Hf3Nb2Pt in Cmmm was studied in r2SCAN meta-GGA, where its ΔH_f equals -0.36 eV atom⁻¹.
V3MoC4 in P4/mmm was studied in r2SCAN meta-GGA, where its volume per atom equals 9.3 Å3/atom.
C6Al2Cl10N2Te4 in P-1 was studied in DFT-LDA (remark: doubtful: it includes the strain energy of another functional's geometry), where its ΔH_f equals -0.49 eV atom⁻¹.
Mn2Fe3Pd2 in I4mm (at the lattice parameters of Mn2Fe3Ni2) was studied in DFT (PBEsol) (remark: doubtful), where its electronic density of states near the Fermi level (within about 0.2 eV) equals 0.989 states/eV per atom and its spin polarization around the Fermi energy equals 21.86 %.
IrCoNi4Al6 in I4mm was studied in HSEsol, where its theoretical band gap equals 0.00 eV.
ZrCo2Zn in Fm-3m was studied in DFT (PBEsol), where its ΔH_f equals -0.31 eV atom⁻¹.
Within BEEF-vdW, AuCuIn2Si4 in P3m1 is found to have a volume per atom of 20.0 Å3/atom.
Within CHGNet 0.3.0 (machine-learned potential), Pt10NiPd in Cm is found to have a volume per atom of 15.3 Å3/atom.
Within mTASK, LiMgIr4Sn4 in Pmm2 (ε_biax = +0.75% in the (001) plane) is found to have a theoretical band gap of 0.00 eV.
Within r2SCAN meta-GGA, CdB2Te4 in I422 (remark: doubtful: it includes the strain energy of another functional's geometry) is found to have a ΔH_f of 0.19 eV atom⁻¹.
Within DFT (PBEsol), LiCdAlTe3 in Cm is found to have a volume per atom of 30.9 Å3/atom.
Within TPSSh, Al8N4AsP3 in Cm (uniaxially strained by +1.5% along [010]) is found to have a theoretical band gap of 0.71 eV.
Within r2SCAN meta-GGA, SrMnWO6 in P312 is found to have a volume per atom of 13.4 Å3/atom.
Within r2SCAN+rVV10, Mo2AlN in P63/mmc (ε_biax = +2% in the (11-20) plane) is found to have an electronic density of states near the Fermi level (within about 0.2 eV) of 0.570 states/eV per atom.
Within TM, C10H8I2N2Pt in C2/c (6 GPa) is found to have a theoretical band gap of 1.38 eV.
Y4HfGe3O14 in R-3m was studied in r2SCAN meta-GGA, where its density equals 6.372 g/cm³, its average nearest-neighbour interatomic distance equals 1.988 angstrom, its unit-cell edge length a equals 7.097 angstrom, its unit-cell parameter c equals 17.49 angstrom and its avg. NN distance at the Ge site (6 neighbors) equals 1.912 angstrom.